DFT results

[r2SCAN+rVV10] zero-bias MIM junction of FE HfO2(001) (Pca2_1) with V(110) on both sides, 8 cation planes thick, bcc V strained to fit the film, abrupt single-domain model, polarization counted from cubic fluorite, planes counted from the interface that the polarization points away from (remark: not checked against measurements): local cation–anion polar displacement normal to the interface at cation plane 2 = 0.27 Å, local cation–anion polar displacement normal to the interface at cation plane 3 = 0.27 Å, local cation–anion polar displacement normal to the interface at cation plane 4 = 0.28 Å, local cation–anion polar displacement normal to the interface at cation plane 5 = 0.28 Å, local cation–anion polar displacement normal to the interface at cation plane 6 = 0.28 Å, local cation–anion polar displacement normal to the interface at cation plane 7 = 0.27 Å
[r2SCAN+rVV10] a free-standing (011) film of 8 cation layers cut from polar orthorhombic (Pca21) HfO2, polar axis c, with 1 H2O taken up on each face and 1 × (H⁺ taken off on the positive face and H⁺ added on the negative face) per 37 Å² cell (remark: the same calculation in HSE06 missed its lab check; sensitive to the arrangement of H; the k-mesh can miss a band edge): ionisation energy I from bulk Ev at the surface with positive bound charge = 7.49 eV, depth of the bulk valence band maximum below the vacuum level of the negative polar face = 7.14 eV
[LDA] perovskite-type SrTiO3 in which tin replaces 5 of the titanium atoms in 8 formula units, one quasi-random cell, stress-free, space group P1, pseudocubic axes a ≤ b ≤ c, single domain at 0 K and fixed strain (remark: the same calculation in r2SCAN+rVV10 missed its lab check; the cell is polar, so this may be a frozen ferroelectric's response; omits the quantum motion that keeps real SrTiO3 non-polar): lowest principal value of the static dielectric constant κ = 25.1, intermediate principal value of the static permittivity tensor = 40.5, largest principal static dielectric constant = 43.2
[RPBE//r2SCAN+rVV10] fluorinated wurtzite ZnO(10-10) with 11.9 F/nm², reaction Zn(PMe3)2* + 2 F* → Zn vacancy + ZnF2(PMe3)2(g) at a top Zn atom (originally bonded to 4 F and 1 O), 1.34 nm² cell (remark: not checked against measurements; a state may be metastable; the surface is metastable, as it has a lower form): desorption energy of the volatile etch product = 1.20 eV
[rev-vdW-DF2] AlBrI2 adsorbate on Al3Ta(110), Al-terminated (remark: this method missed its lab check): ΔE_ads (negative for stable adsorption) = -2.61 eV, formation energy relative to Al(s), HBr(g), HI(g) and H2(g) = -5.41 eV
[PBE0-D3(BJ)/SMD//B3LYP-D4] reaction of the HF2⁻ anion with Si(OH)3–OSiH3 (model compound for SiO2) that cleaves the Si–O linkage in water, 3 further explicit waters, etchant at 1 mol/L, associative path (remark: this method missed its lab check): Δ‡G at 25 °C (greatest increase from the reactants or any preceding local minimum) = 47.8 kJ mol⁻¹, per-bond log10 TST rate (rate in s⁻¹) for 1 M etchant at T = 25 °C = 4.4
[LAK ΔSCF on r2SCAN geometries] InGaZnO4 (amorphous, quench rate = 270 K/ps), O atom (neighbours Zn at 1.96 Å (which has 4 O), Zn at 1.99 Å (5 O), In at 2.08 Å (4 O), Zn at 2.16 Å (4 O); 3.14 Å from the defect) at an O vacancy holding one H (charge +1; as H on metal; the missing O was bonded to 2 In and 1 Ga; nearest metals Ga at 1.5 Å, In at 2.2 Å, In at 2.7 Å, Ga at 3.5 Å and Ga at 3.6 Å) (remark: not checked against measurements; a learned potential made the glass; without the cell's charged background, about 0.2 eV higher per unit of positive charge): XPS chemical shift ΔEb of the O 1s level relative to its mean in the defect-free film = -0.26 eV
[TASK on r2SCAN+rVV10 geometries] 2H-WS2 (space group P63/mmc) with P replacing 1% of the S atoms (3.7×10²⁰ cm⁻³), bulk layered crystal, periodic array of neutral dopants, at the undoped r2SCAN+rVV10 lattice, no spin-orbit coupling (remark: not checked against measurements): number of free holes per dopant atom = 1
[PBEsol] α-cristobalite SiO2(101) with a single-silanol density of 4.9 nm⁻², band of the rock of CH2 bonded to C and Si (mixed with the antisymmetric Si-O stretch of O bonded to C and Si; the higher in wavenumber of 2 such; one mode per cell) at the reacting site after the step O-H* + Si(nPr)(OMe)3 → O-Si(nPr)(OMe)2* + MeOH, 1.6 nm² cell (remark: not checked against measurements; the product may have lower forms; rough, from few k-points): in-plane infrared intensity Ix + Iy per cell = 170 km/mol
[r2SCAN ΔSCF on r2SCAN+rVV10 geometries] bare (0001)-oriented ruthenium surface, surface Ru atom (bonded to H and 9 Ru, and to C of the adsorbate; level with the adsorbate-free surface's top heavy atom; one of 4 alike) beside intact adsorbed Pt(MeCp)Me3, coverage 0.99 per nm² (remark: its lab check passed, but had no case like this; partly dissociated, with a bond stretched by over 18%; at best metastable, as a reacted form is lower): Ru 3d5/2 binding energy (referenced to the Fermi level, calibrated to one measured line) = 279.80 eV, XPS chemical shift of Ru 3d5/2 from the substrate component = -0.19 eV, initial-state term of ΔEB(Ru 3d5/2) relative to the substrate line = -0.21 eV, relaxation contribution to the Ru 3d5/2 chemical shift with respect to the substrate peak = 0.02 eV
[HSE06-D3(BJ) on r2SCAN+rVV10 geometries] 5-layer stack of WS2 in AbA BcB CbC BaB AbA stacking, sites lettered from the bottom, anions in capitals (remark: not checked against measurements): electrostatic potential difference (vacuum above minus vacuum below) = -98.5 mV, 2D polarization Pz (+z upward, normal to the layers) = -0.872 pC/m
[rev-vdW-DF2] Nb(NtBu)(NEt2)3 adsorbed on bare Cu(111), coverage 0.67 per nm², intact (remark: the same calculation in r2SCAN+rVV10 missed its lab check): binding energy to the surface (negative if bound) = -1.21 eV
[ωB97X-D3(BJ)] gaseous Al(AsH3)⁻, triplet, anion of: (arsine)aluminium: Al Hirshfeld charge = -0.77 e, Hirshfeld charge on the arsine ligand = -0.23 e, Hirshfeld spin on Al = 1.45, Hirshfeld spin population on the arsine ligand = 0.55
[r2SCAN+rVV10] unsupported 9-cation-layer slab model of the rutile (P42/mnm) GeO2 (001) surface, bare (remark: not checked against measurements): layer-resolved ECoN averaged over both slab faces, cation layer 1 from the surface = 4.0, layer-resolved ECoN averaged over both slab faces, cation layer 2 from the surface = 5.8, layer-resolved ECoN averaged over both slab faces, cation layer 3 from the surface = 5.9, layer-resolved ECoN averaged over both slab faces, cation layer 4 from the surface = 6.0, layer-resolved ECoN averaged over both slab faces, cation layer 5 from the surface = 6.0
[ωB97M-V//r2SCAN+rVV10] amorphous TiO2 film surface with an areal OH density of 4.1/nm², reaction C5H7O2* + H2 → Hacac + H* at a full inhibitor layer of acetylacetone (enol) (bound by Hacac + OH* → C5H7O2* + H2O; 2.0 per nm²), 1.46 nm² cell (remark: r2SCAN+rVV10 missed its lab check on layers' densities and losses; one patch of a glass that a learned potential made): barrier height measured from the adsorbed state = 1.84 eV, transition-state energy relative to the separated reactants = 1.68 eV, reaction energy from the separated reactants to the adsorbed products = 1.53 eV, reaction energy between isolated reactants and isolated products = 2.17 eV, product desorption energy = 0.63 eV
[r2SCAN+rVV10] wurtzite-type Al0.75Sc0.25N containing Hf at 6.25% of cation sites and charge-balancing cation vacancies at 2.08% of cation sites, (0001) film at -2% biaxial strain, one quasi-random Al32Sc12Hf3N48 cell: mean Z* of Al normal to the c axis = 2.63 e, mean Z*zz of Al (z ∥ c) = 2.73 e, mean Z* of Sc normal to the c axis = 3.03 e, mean Z*zz of Sc (z ∥ c) = 3.30 e, mean Z* of Hf normal to the c axis = 3.66 e, mean Z*zz of Hf (z ∥ c) = 4.51 e
[rev-vdW-DF2] SiH2OH* on Mo(110) (remark: some starts fell apart, so it may be short-lived): shortest Si–Mo bond length between adsorbate and surface = 2.51 Å, shortest H–Mo bond length between adsorbate and surface = 1.82 Å, d(O–H) in the adsorbate = 0.97 Å, d(O–Si) in the adsorbate = 1.65 Å, maximum Si–H bond distance in the adsorbate = 1.77 Å
[ωB97M-V//ωB97X-D3(BJ)] gaseous SnH3(SiMe3), name: trihydrido(trimethylsilyl)tin (remark: the ion is at best metastable): RMS radius of the excess-electron orbital in the relaxed anion = 2.6 Å
[r2SCAN+rVV10//rev-vdW-DF2] COOH adsorbed on Ni(111) (remark: the same calculation in rev-vdW-DF2 missed its lab check): formation energy relative to H2O(g), CH4(g) and H2(g) = 1.51 eV
[r2SCAN on r2SCAN+rVV10 geometries] fluorosilicate glass (SiOF) with 7 atomic percent fluorine (model composition Si36F8O68), reaction Si-O + H2 → Si-H + H-O of one molecule with one Si-O bond, at one 1.62 Å bond picked as typical, with the attacked Si bonded to 4 O, and the leaving O to 2 Si at an angle of 128° to the bond (remark: barely checked against measurements; the glass is a bond-switching model; probably about 0.2 eV too low, to judge by coupled cluster on molecules; a higher saddle may lie on the way): reaction barrier measured from the free molecule and the empty glass = 2.79 eV, activation barrier ΔE‡ referenced to the molecule's most stable precursor state at the bond = 2.84 eV
[ωB97X-D3(BJ)] gaseous Mo(CO)2(CNMe)⁻, doublet, anion of: dicarbonyl(methyl isocyanide)molybdenum: Mo Hirshfeld charge = -0.11 e, stockholder (Hirshfeld) charge on each carbon monoxide ligand = -0.30 e, Hirshfeld charge on the methyl isocyanide ligand = -0.29 e, Hirshfeld spin on Mo = 0.93, sum of the C and O Hirshfeld spin populations in each carbonyl ligand = 0.02, Hirshfeld spin population on the methyl isocyanide ligand = 0.02
[r2SCAN] IrSi (Pnma), free-standing 0.42 nm thick (101) film, 6 atomic layers, both faces Ir-terminated and cut 0.21 Å above the next Si layer (remark: this method missed its lab check on elements' work functions; partly reconstructed from the ideal cut): electron work function = 5.10 eV
[r2SCAN+rVV10] HfF4(100) carrying one additional HfF4 formula unit, ligand transfer F* + Al(CH3)3 → CH3* + AlF(CH3)2, which hands CH3 to the added Hf atom (originally bonded to 6 F), 1.52 nm² cell (remark: this method missed its lab check on barriers; a lower path may exist): barrier height measured from the adsorbed state = 0.61 eV, transition-state energy relative to the separated reactants = -0.87 eV, barrier for the reverse step, starting from the adsorbed products = 0.89 eV, overall activation energy with desorption included, taken as the largest climb from any state to a later one = 1.97 eV
[r2SCAN+rVV10] 4H-SiC(0001), with one H on each top Si atom, after adsorbing 4.1 HCl per nm², 0.98 nm² cell (remark: a rebuilt layer, which a real surface needn't reach; on the hexagonally stacked one of this polytype's two terraces): mean QTAIM (Bader) atomic charge of added Cl bonded to 1 Si = -0.78 e, average Cl–Si distance for added Cl with 1 bonded Si neighbours = 2.060 Å